First-principles data

When an O atom (bonded to 3 In; 3.10 Å from the defect) at an O vacancy holding one H (charge -1; as H on metal; the missing O was bonded to 2 In and 1 Ga; nearest metals Ga at 1.9 Å, In at 2.2 Å, In at 2.3 Å, In at 3.0 Å and In at 3.6 Å) in amorphous indium gallium oxide with an atomic In:Ga ratio of 2:1 is calculated with r2SCAN (remark: such values missed their lab check; a learned potential made the glass; it may ionize in a larger cell; metals trap two of the electrons, and in HSE06 such forms are almost never as stable as charge +1; includes a lasting rearrangement of the glass), the C_Q (e²qQ/h) of ¹⁷O is 6.18 MHz and the η_Q is 0.43.
When an O atom (bonded to 3 Ga at 1.88 to 1.92 Å) in amorphous indium gallium oxide with an atomic In:Ga ratio of 1:2 (defect-free, melt-quenched sample 4) is calculated with HSE06 on r²SCAN geometries (remark: such values missed their lab check; a learned potential made the glass), the C_Q (e²qQ/h) of ¹⁷O is 5.10 MHz.